Simulation summary

* trigonal HfTe2 [#164]: PET-OMAD-S (machine-learned potential) (remark: without LO-TO splitting) top zone-centre optical mode 184 1/cm
* orthorhombic ordered Hf0.5Zr0.5O2 [#65]: DFT (PBEsol) harmonic average of the effective mass of holes over crystal directions 1.943 m_0
* Co6BGe2 [P-62m]: PET-OMat-S (machine-learned potential) G_VRH 81.64 GPa, Young's modulus E in the Hill approximation 214.1 GPa, C11 286.8 GPa, C12 151.1 GPa, C13 145.1 GPa, C33 250.1 GPa
* TaRu8 [I4/mmm]: SevenNet-0 (machine-learned potential) formation enthalpy -0.1 eV per atom